Simulation summary

MACE-MPA-0+D3(BJ) (machine-learned potential) gives AgScPt3O8 (No. 160) a lowest q = 0 optical phonon frequency ν_opt (minus sign if imaginary) of 87.19 cm⁻¹. MACE-MPA-0 (machine-learned potential) predicts that Fe2Co2MnNi (No. 123) has a lowest q = 0 optical phonon frequency ν_opt (minus sign if imaginary) of 135.9 cm⁻¹. DFT (PBEsol) predicts that SnGe3 (No. 156) has a lowest q = 0 optical phonon frequency ν_opt (minus sign if imaginary) of 37.12 cm⁻¹. DFT (PBEsol) gives β-Sn3N4 (No. 176) a lowest q = 0 optical phonon frequency ν_opt (minus sign if imaginary) of 35.06 cm⁻¹. PET-OMat-S (machine-learned potential) gives Pt8Ge3Si5 (Cm) a lowest q = 0 optical phonon frequency ν_opt (minus sign if imaginary) of -30.78 cm⁻¹. PET-OMat-S (machine-learned potential) gives Na2NiGeO4 (No. 164) a lowest q = 0 optical phonon frequency ν_opt (minus sign if imaginary) of -155.0 cm⁻¹. DFT (PBE) gives PbZnSeTe (No. 160) a lowest q = 0 optical phonon frequency ν_opt (minus sign if imaginary) of -31.13 cm⁻¹. BLYP+D3 predicts that Sn2BrI3 (No. 156) has a lowest q = 0 optical phonon frequency ν_opt (minus sign if imaginary) of 22.01 cm⁻¹.